compound  space group  case  functional  remark  result
SnTe₃  P4/nmm  (1 0 0) face, 4.4 Å thick  DFT (r2SCAN)  doubtful  near-Fermi-level density of states (DOS, window half-width ≈ 0.2 eV) 0.252 states/eV per atom
Zr2Ni7  C2/m  (001) surface, 6.0 Å film  DFT (PBEsol)  -  near-Fermi-level density of states (DOS, window half-width ≈ 0.2 eV) 1.476 states/eV per atom
Ca2GaAl2  C2/m  (010) surface, 6.7 Å film  r²SCAN+SOC  -  near-Fermi-level density of states (DOS, window half-width ≈ 0.2 eV) 0.437 states/eV per atom
CaLaSi₂  Cmcm  (0 0 1) face, 16.4 Å thick  optB86b-vdW  -  near-Fermi-level density of states (DOS, window half-width ≈ 0.2 eV) 0.546 states/eV per atom
AuAgIn  I4mm  (1 0 0) face, 10.7 Å thick  DFT (r2SCAN)  -  near-Fermi-level density of states (DOS, window half-width ≈ 0.2 eV) 0.295 states/eV per atom
Co₂BiO₆  P-31m  -  DFT-LDA  -  near-Fermi-level density of states (DOS, window half-width ≈ 0.2 eV) 0.666 states/eV per atom; DOS spin polarization near E_F -46.25 %; maximum local spin moment 0.496 μB
PdAgF₄  -  (100)-oriented slab, ~11 Å thick ({110} of the parent tetragonal lattice), outermost F replaced by Br  DFT (PBEsol)  -  near-Fermi-level density of states (DOS, window half-width ≈ 0.2 eV) 0.457 states/eV per atom
Ca₂Ag  P-62m  -  DFT (PBEsol)  doubtful  near-Fermi-level density of states (DOS, window half-width ≈ 0.2 eV) 0.713 states/eV per atom
Sr₃InAlSi₂  Imm2  (0 1 0) face, 11.9 Å thick  hybrid DFT (HSE06)  -  near-Fermi-level density of states (DOS, window half-width ≈ 0.2 eV) 0.345 states/eV per atom
Ti2NbMo3  Amm2  (010) surface, 6.5 Å film  hybrid DFT (HSE06)  -  near-Fermi-level density of states (DOS, window half-width ≈ 0.2 eV) 0.856 states/eV per atom
Hf2Ni2Ga  -  (101) film, about 12 Å thick (on the ordered crystal's own axes)  SG4  -  near-Fermi-level density of states (DOS, window half-width ≈ 0.2 eV) 0.711 states/eV per atom
Sc₄Te₄Se  C2/m  -  SG4  -  near-Fermi-level density of states (DOS, window half-width ≈ 0.2 eV) 0.458 states/eV per atom
VFePt₂  Pmmn  (1 0 0) face, 4.3 Å thick  DFT (r2SCAN)  doubtful  near-Fermi-level density of states (DOS, window half-width ≈ 0.2 eV) 0.817 states/eV per atom; DOS spin polarization near E_F -52.11 %; maximum local spin moment 3.171 μB
Ca₄PdIn  C2/c  (1 1 0) face, 14.5 Å thick  vdW-DF2  -  near-Fermi-level density of states (DOS, window half-width ≈ 0.2 eV) 0.699 states/eV per atom
SrSc₄Ni₅  P4/mmm  (1 1 0) face, 6.8 Å thick  DFT (PBEsol)  -  near-Fermi-level density of states (DOS, window half-width ≈ 0.2 eV) 0.651 states/eV per atom
TiSe  -  (11-20)-oriented slab, thickness t ≈ 8 Å  MS1  -  near-Fermi-level density of states (DOS, window half-width ≈ 0.2 eV) 0.598 states/eV per atom
HfTaGe  P4/nmm  (001) surface, 22.2 Å film  optB86b-vdW  -  near-Fermi-level density of states (DOS, window half-width ≈ 0.2 eV) 0.784 states/eV per atom
SrNiAl₂  R-3m  (11-20) face, 10.4 Å thick  DFT (PBEsol)  doubtful  near-Fermi-level density of states (DOS, window half-width ≈ 0.2 eV) 0.811 states/eV per atom
Ba₃In₂Bi₄  C2/m  -  optB88-vdW  -  near-Fermi-level density of states (DOS, window half-width ≈ 0.2 eV) 0.188 states/eV per atom
ZrNbGa  P4/nmm  -  DFT (r2SCAN)  -  near-Fermi-level density of states (DOS, window half-width ≈ 0.2 eV) 0.803 states/eV per atom
CaLa4Au5  P4/mmm  -  DFT (PBEsol)  -  near-Fermi-level density of states (DOS, window half-width ≈ 0.2 eV) 0.848 states/eV per atom
VPtB  Cmcm  -  mBEEF  -  near-Fermi-level density of states (DOS, window half-width ≈ 0.2 eV) 0.576 states/eV per atom
BaAgZn2  R3m  (11-20) surface, 6.7 Å film  DFT-LDA  -  near-Fermi-level density of states (DOS, window half-width ≈ 0.2 eV) 0.482 states/eV per atom
ZrTa₅Mo₆  Immm  (0 0 1) face, 13.6 Å thick  DFT (PBEsol)  -  near-Fermi-level density of states (DOS, window half-width ≈ 0.2 eV) 0.903 states/eV per atom